* Mg2C3 (space group C2/m), Ag substituting for Mg, 1 in 24: r2SCAN+D3(BJ)-ATM cell spin magnetic moment 0.998 Bohr magnetons, max. atomic spin moment m_s 0.117 Bohr magnetons
* SrFeO₆I (space group P312), S replacing I (SI), 1-in-6 replacement: GGA-PBEsol (remark: not the ground state) cell spin magnetic moment 25 Bohr magnetons, max. atomic spin moment m_s 3.859 Bohr magnetons